When thermal ALD of TiSi2 on Si/Ti-terminated C54-TiSi2(131) (axes a < b < c) from Ti(N(CH3)2)3Cp, then SiH3Cl (doses: 10 Pa for 2 s then 100 Pa for 10 s, with 5 s purges) is calculated with a mean-field microkinetic model on r2SCAN+rVV10//rev-vdW-DF2 (worse than guessing on published processes) (remark: this model missed its lab check; the precursor already loosens a ligand as it lands; the model has no sink for the precursor's carbon, so any that stays limits growth; saturation is unsure, as dense layers rebuild the surface; no growth of TiSi2, with solid SiC favoured; that may be false, as this functional puts deposition too far uphill), the net Si growth per cycle (400 °C) is 0.00 atoms/nm² and the net Ti growth per cycle (400 °C) is 0.00 atoms/nm².